{"compound": "Ba4Bi2Te", "space_group": "I-42d", "system": "temperature: 300", "method": "derived from AMSET without the carriers' screening of phonons (r2SCAN's bands fitted to HSE06's, with spin-orbit coupling), and from the phonons' Boltzmann equation (r2SCAN+rVV10)", "ZT_max (n-type, T = 600 K, κph scaled from 300 K)": 0.35}
{"compound": "BaThP2", "space_group": "R-3m", "system": "temperature: 300", "method": "derived from AMSET without the carriers' screening of phonons (r2SCAN's bands fitted to HSE06's, with spin-orbit coupling), and from the phonons' Boltzmann equation (r2SCAN)", "ZT_max (n-type, T = 600 K, κph scaled from 300 K)": 0.25}